First-principles data

When orthorhombic Ru2Si3 is calculated with DFT-r2SCAN, the mean Bader basin volume (Ru) is 16.8 Å³ and the mean Bader basin volume (Si) is 11.6 Å³. We ran DFT-r2SCAN on cubic NbFe4Ag intermetallic (space group F-43m, #216) and found that its mean Bader basin volume (Nb) is 14.8 Å³, its mean Bader basin volume (Fe) is 12.4 Å³ and its mean Bader basin volume (Ag) is 17.0 Å³. We ran r2SCAN+rVV10 on orthorhombic francium gold sulfide FrAuS (space group Cmcm, #63) and found that its mean Bader basin volume (Fr) is 40.2 Å³, its mean Bader basin volume (Au) is 31.5 Å³ and its mean Bader basin volume (S) is 30.2 Å³. When orthorhombic rubidium potassium tin bromide RbK2Sn2Br7 (space group Imm2, #44) is calculated with r2SCAN+rVV10, the mean Bader basin volume (Rb) is 33.3 Å³, the mean Bader basin volume (K) is 20.6 Å³, the mean Bader basin volume (Sn) is 25.9 Å³ and the mean Bader basin volume (Br) is 43.2 Å³. We ran r2SCAN+rVV10 on orthorhombic Sn2Cs3I4Cl3 (space group Imm2, #44) and found that its mean Bader basin volume (Cs) is 41.6 Å³, its mean Bader basin volume (Sn) is 22.5 Å³, its mean Bader basin volume (I) is 55.7 Å³ and its mean Bader basin volume (Cl) is 34.7 Å³. When spinel Fe2CdO4 (space group Fd-3m, #227) is calculated with r2SCAN+U, the mean Bader basin volume (Cd) is 16.5 Å³, the mean Bader basin volume (Fe) is 7.8 Å³ and the mean Bader basin volume (O) is 12.8 Å³. When La5MgSn3 (space group P63/mcm) is calculated with DFT-r2SCAN, the mean Bader basin volume (La) is 27.2 Å³, the mean Bader basin volume (Mg) is 24.5 Å³ and the mean Bader basin volume (Sn) is 42.3 Å³. We ran DFT-r2SCAN on triclinic Mg4In7Ga intermetallic (space group P-1, #2) and found that its mean Bader basin volume (Mg) is 8.5 Å³, its mean Bader basin volume (In) is 31.2 Å³ and its mean Bader basin volume (Ga) is 25.7 Å³. We ran DFT-r2SCAN on monoclinic lanthanum indium oxide La3InO3 (space group C2/m, #12) and found that its mean Bader basin volume (La) is 22.3 Å³, its mean Bader basin volume (In) is 43.8 Å³ and its mean Bader basin volume (O) is 16.1 Å³. We ran DFT-r2SCAN on tetragonal Sc2MgRh intermetallic (space group P4/mmm, #123) and found that its mean Bader basin volume (Sc) is 13.2 Å³, its mean Bader basin volume (Mg) is 22.2 Å³ and its mean Bader basin volume (Rh) is 31.3 Å³. When hexagonal lanthanum iridium palladium phosphide La2IrPdP2 (space group P-6m2, #187) is calculated with DFT-r2SCAN, the mean Bader basin volume (La) is 20.7 Å³, the mean Bader basin volume (Ir) is 23.1 Å³, the mean Bader basin volume (Pd) is 20.6 Å³ and the mean Bader basin volume (P) is 20.4 Å³. We ran DFT-r2SCAN on hexagonal titanium gallium arsenide Ti10Ga3As3 (space group P-62m, #189) and found that its mean Bader basin volume (Ti) is 12.2 Å³, its mean Bader basin volume (Ga) is 21.7 Å³ and its mean Bader basin volume (As) is 23.1 Å³. We ran DFT-r2SCAN on rhombohedral LaMgCu4Al2 intermetallic (space group R-3m, #166) and found that its mean Bader basin volume (La) is 23.8 Å³, its mean Bader basin volume (Mg) is 5.8 Å³, its mean Bader basin volume (Cu) is 21.2 Å³ and its mean Bader basin volume (Al) is 11.8 Å³. We ran DFT-r2SCAN on rhombohedral sodium strontium vanadium oxide Na2SrV2O7 (space group R32, #155) and found that its mean Bader basin volume (Na) is 9.9 Å³, its mean Bader basin volume (Sr) is 18.3 Å³, its mean Bader basin volume (V) is 7.8 Å³ and its mean Bader basin volume (O) is 20.3 Å³. When tetragonal AuCs2I6Br (space group I4/mmm, #139) is calculated with r2SCAN+rVV10, the mean Bader basin volume (Cs) is 44.1 Å³, the mean Bader basin volume (Au) is 21.4 Å³, the mean Bader basin volume (I) is 48.9 Å³ and the mean Bader basin volume (Br) is 27.8 Å³. We ran DFT-r2SCAN on triclinic iron gallium silicide Fe3Ga2Si3 (space group P-1, #2) and found that its mean Bader basin volume (Fe) is 11.7 Å³, its mean Bader basin volume (Ga) is 12.4 Å³ and its mean Bader basin volume (Si) is 12.5 Å³. When Y5Rh2Te (space group I4/mcm) is calculated with DFT-r2SCAN, the mean Bader basin volume (Y) is 18.9 Å³, the mean Bader basin volume (Rh) is 33.2 Å³ and the mean Bader basin volume (Te) is 41.3 Å³. We ran DFT-r2SCAN on TaPd2Pt4 (space group C2/m) and found that its mean Bader basin volume (Ta) is 12.0 Å³, its mean Bader basin volume (Pd) is 14.5 Å³ and its mean Bader basin volume (Pt) is 16.6 Å³. When triclinic C10H9BrN2O3 (space group P-1, #2) is calculated with r2SCAN+rVV10, the mean Bader basin volume (C) is 9.1 Å³, the mean Bader basin volume (H) is 5.4 Å³, the mean Bader basin volume (O) is 16.9 Å³, the mean Bader basin volume (N) is 12.0 Å³ and the mean Bader basin volume (Br) is 33.9 Å³. We ran r2SCAN+rVV10 on TlAg3HfS4 (space group P-43m) and found that its mean Bader basin volume (Tl) is 35.2 Å³, its mean Bader basin volume (Ag) is 24.2 Å³, its mean Bader basin volume (Hf) is 13.7 Å³ and its mean Bader basin volume (S) is 29.4 Å³. When orthorhombic Eu2RhIrSn4 intermetallic (space group Amm2, #38) is calculated with DFT-r2SCAN, the mean Bader basin volume (Eu) is 20.2 Å³, the mean Bader basin volume (Rh) is 22.2 Å³, the mean Bader basin volume (Ir) is 25.2 Å³ and the mean Bader basin volume (Sn) is 24.4 Å³. We ran r2SCAN+U on rhombohedral strontium calcium manganese oxide Sr4Ca3MnO8 (space group R-3m, #166) and found that its mean Bader basin volume (Sr) is 16.1 Å³, its mean Bader basin volume (Ca) is 11.9 Å³, its mean Bader basin volume (Mn) is 12.0 Å³ and its mean Bader basin volume (O) is 16.0 Å³. When tetragonal Sc2La2Si2N (space group I4/mmm, #139) is calculated with DFT-r2SCAN, the mean Bader basin volume (La) is 24.9 Å³, the mean Bader basin volume (Sc) is 10.8 Å³, the mean Bader basin volume (Si) is 34.0 Å³ and the mean Bader basin volume (N) is 14.3 Å³. When rhombohedral magnesium tin silicide Mg4SnSi (space group R-3m, #166) is calculated with DFT-r2SCAN, the mean Bader basin volume (Mg) is 7.6 Å³, the mean Bader basin volume (Sn) is 57.7 Å³ and the mean Bader basin volume (Si) is 52.5 Å³.